DFT results

According to HSE, Pd1 Pt1 Rh2 (I-4m2, #119) has a density of states within about 0.2 eV of the Fermi level of 1.106 states/eV per atom and a mean Fermi velocity of 3.980 10⁵ m/s. According to HSE, Ir1 Si1 Ta1 (F-43m, #216) has an elastic constant C44 of 124.4 GPa, a Poisson's ratio (Hill average) of 0.313, a longitudinal speed of sound in a polycrystal of 5.360 km/s, a transverse speed of sound in a polycrystal of 2.799 km/s and an elastic Debye temperature of 361.7 K. At the r²SCAN level, Ca2 Si3 (C2/m, #12) (remark: doubtful) shows a density of states within about 0.2 eV of the Fermi level of 0.345 states/eV per atom. At the SOGGA11 level, Ga1 P2 Sr1 Tl1 (C2/m, #12) shows a volume of 25.7 Å³ per atom. According to GGA-PBEsol, As1 Ca1 P1 Pd2 (I4mm, #107) has a bulk modulus of 112 GPa. At the HSE level, Ni3 Si3 Ti2 Zr1 (P3m1, #156) shows an energy of formation of -0.85 eV per atom. At the r²SCAN level, Cd1 Cl3 Na1 (Pm-3m, #221) shows a volume of 27.7 Å³ per atom. At the GGA-PBEsol level, Ga2TeSe (P4mm) shows a density of states within about 0.2 eV of the Fermi level of 0.395 states/eV per atom, a mean Fermi velocity of 8.732 10⁵ m/s, a shear modulus (Hill average) of 18.37 GPa, a Young's modulus (Hill average) of 49.05 GPa, an elastic constant C11 of 105.0 GPa and an elastic constant C12 of 42.76 GPa. At the HSE level, Sr2AlNbO6 (strontium aluminum niobate) (P4/mmm, #123) shows a density of 5.432 g/cm³, a mean distance to the nearest neighbour of 2.079 Å, a lattice constant a of 3.919 Å, a lattice constant c of 7.786 Å and a mean distance from the Sr site to its 11 nearest neighbours of 2.757 Å. According to DFT-LDA, B2 Ga1 In1 Sb4 (Amm2, #38) has a lowest optical phonon at the zone centre (negative if imaginary) of 27.60 cm⁻¹. At the GGA-PBEsol level, Cs2 Ga1 H6 Na1 (Fm-3m, #225) (fixed Cs2NaInH6 cell) (remark: doubtful) shows a static permittivity of 13.4. At the DD-RSH-CAM level, As1 K1 Na2 O4 (I-42m, #121) shows a theoretical smallest direct gap of 8.495 eV. According to HSE, marcasite-type ruthenium dinitride (at 3 gigapascals) (remark: without LO-TO splitting) has a top optical phonon of 1074 cm⁻¹. At the HSE level, YSi2 (yttrium disilicide) (P6/mmm, #191) (remark: without LO-TO splitting) shows a top optical phonon of 419 cm⁻¹. At the mBEEF level, MoHgInF6 (P312) shows a volume of 22.0 Å³ per atom. According to HSE, Mg1 Pd1 Pt1 Zr1 (F-43m, #216) has a bulk modulus of 145 GPa.